Compound; Space group; Case; Method; Result
LaZrGe; P4/nmm; neutral Zr interstitial, 24-atom cell, from the pure elements; DFT-PBEsol; formation enthalpy 2.0 eV
Rb4TlF5; I4; neutral F vacancy (6-fold site), 40-atom cell, from the pure elements; r2SCAN+rVV10; formation enthalpy 5.9 eV
TaSi2C3; Cmc21; (110) surface, 14.8 Å film; DFT-PBEsol; near-Fermi-level density of states (DOS, window half-width ≈ 0.2 eV) 0.327 states/eV per atom
Ca4PoTe3; Pm-3m, #221; -; DFT-PBEsol; mean atomic volume 32 Å³/atom